Simulation summary

VTa2F12 in P-1; r2SCAN+U+rVV10; formation energy relative to the convex hull 0.0 meV/atom; mass density 5.30 g/cm3; formation energy with SOC -3.406 eV atom⁻¹
Ba4MgSbO8 in Cmmm; HSE06; largest magnitude of the magnetisation integrated over one O-centred atomic sphere 0.44 μB
PtEr3 in Pnma; r²SCAN; orbital-resolved DOS at EF for Er 5d (eV⁻¹ per Er atom) 0.96; orbital-resolved DOS at EF for Pt 5d (eV⁻¹ per Pt atom) 0.14
SnCo3O8 in P63mc; r2SCAN+U; NV (300 K) 6.6e+20 cm⁻³; splitting between the top valence band and the next same-spin band 0.00 eV; absolute energy difference between the majority- and minority-spin VBMs 0.01 eV